First-principles data

| crystal | space group | case | method | remark | result |
|---|---|---|---|---|---|
| N_O defect in a-In-Ga-Zn-O with a cation ratio of In:Ga:Zn = 5:1:6 | - | host O site with Zn/In/In/Zn neighbours originally at 1.97/2.05/2.12/2.33 Å | DFT-HSE06 | a learned potential made the glass; not checked against measurements, and a related check on crystals missed; a single hole may be bound too weakly; one site in one model | charge-state transition level (+/0) under the CBM 0.60 eV; charge-state transition level (0/-) under the CBM 0.68 eV; charge-state transition level (+/0) referenced to the VBM 1.56 eV; charge-state transition level (0/-) referenced to the VBM 1.48 eV |
| first transition state in the aqueous cleavage of the Si-O bond of Si(OH)2F-OSi(OH)3 (a cluster model of SiO2) by water (helped by ethylenediamine) | - | 3 further explicit waters, etchant at 1 mol/L, associative path; at this point: Si-O forms and H transfer | ωB97M-V/SMD//B3LYP-D4 | - | Si-O WBO (bond to leaving group) 0.68; intrinsic atomic orbital (IAO) charge on the Si center 1.93 e; IAO charge on the leaving O -1.03 e; Si-O Wiberg bond order (forming bond) 0.39 |
| Si_Ni substitution at the CSL Σ9 (221)[1-10] symmetric tilt boundary in NiAl (CsCl structure) | - | area per solute atom of 0.74 nm² | RPBE | not checked against measurements; the cut leaves faces that lie above the crystal's plain ones | solute-induced change in the work of separation per solute atom in the Rice-Wang model, lowest-energy site on either fracture surface (negative = embrittling) -0.96 eV |
| bimolecular gas-phase abstraction step H + TiF4 → TiF3 + HF | - | - | transition-state theory with Eckart tunneling on r2SCAN-D4//ωB97X-D3(BJ) | not checked against measurements | log10 rate constant (cm3 molecule-1 s-1, 100 °C, high-P limit) -18.6; log10 rate constant (cm3 molecule-1 s-1, 200 °C, high-P limit) -16.7; log10 rate constant (cm3 molecule-1 s-1, 300 °C, high-P limit) -15.5; log10 rate constant (cm3 molecule-1 s-1, 400 °C, high-P limit) -14.7 |
| rutile TiO2 with 2 La for Ti and 1 Mo for Ti in 8 formula units | - | lowest arrangement found, stress-free, space group P1, the ideal rutile cell's axes a ≤ b | DFT (LDA) | the same calculation in r2SCAN+rVV10 missed its lab check; the rutile cell is partly reconstructed; the cell is polar, so this may be a frozen ferroelectric's response; undoped rutile TiO2 comes out much too soft | frequency of the a-polarised soft phonon 76 cm⁻¹; soft-mode frequency along the b axis 143 cm⁻¹; soft-mode frequency ωs in the c direction 259 cm⁻¹; proportion of the ionic dielectric response along a arising from the soft phonon 0.13; soft-mode fraction of the ionic dielectric constant along b 0.22; soft-mode fraction of the ionic dielectric constant along c 0.10 |
| cadmoselite (cadmium selenide) | - | Cl_i center | DD-RSH-CAM | a lower state may be missing; a further charge may be stable; this method missed its lab check | minimum stable charge state -1 e |
| diamond cubic silicon | - | nearest-neighbor N_i–Ge_Si pair, charge 0, spin 1/2, about Cs symmetry, nucleus: Si with 4 Si at 2.37 to 2.46 Å, 3.31 Å from the atom with the most spin | DFT-HSE06 | - | net spin within the atom's Voronoi cell 0.052 electrons; site-projected net spin of s character (PAW sphere) 0.009 electrons; d contribution to the site's PAW-sphere spin magnetisation 0.007 electrons |
| the Σ11 (113)[1-10] symmetric tilt grain boundary in rock-salt MgO | - | - | DFT-r2SCAN | not checked against measurements | work of separation from the relaxed surface energies of the pristine crystal 4.25 J/m^2; bulk cleavage energy on the grain boundary planes 6.98 J/m^2 |
| Sb-substituted 3C-SiC (F-43m, 0.926% of the Si sublattice, dopant concentration 4.5×10²⁰ cm⁻³) | - | neutral dopants arranged periodically, fixed undoped r2SCAN cell, without spin-orbit interaction | LAK on r2SCAN geometries | not checked against measurements | doped-to-undoped band velocity ratio at the Fermi surface, corrected for supercell band folding 1; spectral weight of the unfolded band at the Fermi surface 99 %; Sb character of the band at the Fermi surface 3.4 %; fraction of the band on the replaced host atom prior to doping, at the Fermi surface 0.7 % |
| electron-impact cracking of SO2F gas to SO2⁺ + F + 2e⁻ | - | - | r2SCAN-D4//ωB97X-D3(BJ) | not checked against measurements | thermochemical threshold Eth(0 K) 14.18 eV |
| NH2/NH3-terminated AlN(0001), with NH2 on 3/4 and NH3 on 1/4 of the topmost Al atoms | - | reaction N-H* + RuCpEt(CO)2 → N-Ru(C5H5)(CO)2* + C2H6 (RuCpEt(CO)2 = dicarbonyl(cyclopentadienyl)(ethyl)ruthenium), 1.00 nm² surface unit cell | ωB97M-V//r2SCAN+rVV10 | r2SCAN+rVV10 missed its lab check on barriers; a lower path may exist; the polar slab has an unscreened field | activation barrier relative to the adsorbed state 2.99 eV; transition-state energy relative to the separated reactants 2.28 eV |
| product complex of the gas-phase reaction Ru(C2H5)Cp(CO)2 + SiH(NH2)3 → RuH(C2H5)(CO)2 + Si(NH2)3(cyclo[CHCHCHCHCH]) | - | singlet; second reactant: a molecular model of a hydride on nitride; surface modeled: silicon nitride | PW6B95-D3(BJ)//ωB97X-D3(BJ) | not checked against measurements | enthalpy relative to the separated reactants at 298 K 112.2 kJ/mol |
| added Ru atom in a-SiOCN (11% H) | - | EF at midgap | PBEsol on r2SCAN geometries | not checked against measurements; the glass is a bond-switching model; this method may prefer other sites | thermodynamically stable charge state 0.00 e |
| the aqueous equilibrium [Ga(C6H5O7)(H2O)3] ⇌ [Ga(C6H5O7)(OH)(H2O)2]⁻ + H⁺ | - | ligand, in any protonation state: citrate | ωB97M-V/SMD//B3LYP-D4 with no outer waters and a literature proton hydration energy | this method missed its lab check; the method's mean absolute error on like measurements is 4.1 log units | acid dissociation constant (pKa) at 25 °C 1.7; standard Gibbs free energy of reaction at 25 °C 9.8 kJ/mol |
| 4H-silicon carbide | P63mc, #186 | Ba_C center, at the 2b Wyckoff position with 4 Si nearest neighbours, average distance 1.88 Å | DFT-r2SCAN | the spin is unsure | m_loc(Ba), q = +5, PAW-sphere projection 0.01 Bohr magnetons; m_loc(Ba), q = +3, PAW-sphere projection 0.01 Bohr magnetons; m_loc(Ba), q = +2, PAW-sphere projection 0.02 Bohr magnetons; m_loc(Ba), q = 0, PAW-sphere projection 0.03 Bohr magnetons; m_loc(Ba), q = -1, PAW-sphere projection 0.01 Bohr magnetons |
| adsorbate-free Ru (0001) facet | - | O atom (in CO; bonded to C) of reacted COS (split into CO (on Ru) and S (on Ru)), surface coverage 0.99 nm⁻² | PBEsol ΔSCF on r2SCAN+rVV10 geometries | its lab check passed, but had no case like this; other products may be lower | O 1s core-level binding energy (CLBE, Fermi-level reference, aligned to one measured peak) 531.76 eV |
| hafnium nitride | Fm-3m, #225 | slip by 1/6[-1-12] on (111) | DFT-r2SCAN | - | modulus of the Burgers vector for this slip 1.848 Å |
| aqueous conversion of [Cu(C3H4N2)2]⁺ (linear, singlet, ligand bound by 2 ring N, protonated at ring N ×2) to [Cu(C3H4N2)2(H2O)]⁺ (trigonal planar, singlet, ligand bound by 2 ring N, protonated at ring N ×2) | - | balanced by liquid water; ligand, in any protonation state: pyrazole | ωB97M-V/SMD//B3LYP-D4 with 12 explicit outer waters and a learned potential's vibrations | not checked against measurements; unsure by about 10 kJ/mol | standard ΔG at 25 °C 7.0 kJ/mol |
| an isolated pair of neutral Si and Ru atoms | - | lowest electronic state found, relative to the separate atoms | scalar-relativistic Hartree-Fock | not checked against measurements | interaction potential at an internuclear distance of 0.5 Å 1162.1 eV; interaction potential at an internuclear distance of 0.6 Å 664.5 eV; interaction potential at an internuclear distance of 0.7 Å 405.2 eV; interaction potential at an internuclear distance of 0.8 Å 255.6 eV; interaction potential at an internuclear distance of 0.9 Å 162.3 eV; interaction potential at an internuclear distance of 1 Å 102.3 eV |
| neutral Al atom interacting with a neutral Ar atom in vacuum | - | energetically lowest electronic state obtained | scalar-relativistic r2SCAN | - | energy of the HOMO with the atoms 2.6 Å apart -3.08 eV; energy of the HOMO with the atoms 2.8 Å apart -3.14 eV; energy of the HOMO with the atoms 3 Å apart -3.20 eV; energy of the HOMO with the atoms 3.25 Å apart -3.25 eV |
| a Si dangling bond (backed by three C) near the interface of SiO2 on the polar faces of 4H-SiC (model 3) | - | 0.6 Å into the 4H-SiC from interface 1, the Si face, (0001), of 4H-SiC against SiO2, total charge +1, reaction: Si-H + H on an anion → bare Si + H2 | HSE06 + transition-state theory with a kT/h prefactor | one path at one site in one model; the reactants have a lower arrangement; this method missed its lab check | log10 kf (kf in s⁻¹, ZPE-corrected) at 125 °C 4.9; log10 kf (kf in s⁻¹, ZPE-corrected) at 400 °C 8.4 |
| melt-quenched amorphous InGaZnO4 (quench rate 270 K/ps) | - | In atom (bonded to 5 O; 3.03 Å from the defect) at an O vacancy holding one H (charge -1; as H on metal; the missing O was bonded to 1 In, 1 Ga and 2 Zn; nearest metals Zn at 1.8 Å, In at 2.0 Å, Ga at 2.2 Å, Zn at 2.3 Å and In at 3.4 Å) | LAK on r2SCAN geometries | such values missed their lab check, which had only other elements; a learned potential made the glass; it may ionize in a larger cell; metals trap two of the electrons, and in HSE06 such forms are almost never as stable as charge +1; includes a lasting rearrangement of the glass; the sign means little, as η is near 1 | quadrupole coupling constant C_Q of ¹¹⁵In 163 MHz |
| COH* dissociation to CO* + H* at the (111) surface of rhodium | - | - | harmonic transition-state theory on RPBE//rev-vdW-DF2 | - | log10 of the forward rate constant in s⁻¹ at 200 °C 3.1; log10 of the forward rate constant in s⁻¹ at 300 °C 4.8; log10 of the forward rate constant in s⁻¹ at 400 °C 6.0; log10 kb (s⁻¹ per site, unit coverages) at 300 °C -2.4 |
| IrAl(110) slab with Al/Ir termination carrying adsorbed Al(N(CH3)2)3 | - | - | detailed balance with unit sticking on r2SCAN+rVV10//rev-vdW-DF2 | the same calculation in rev-vdW-DF2 missed its lab check on binding energies | log10 k_des(200 °C) in s⁻¹ -13.9; log10 k_des(300 °C) in s⁻¹ -8.1; log10 k_des(400 °C) in s⁻¹ -4.1 |